Task: estimate the r²SCAN result for Rb₃Pm(BO₃)₂ (P-3m1).
Answer: volume 16.7 Å³ per atom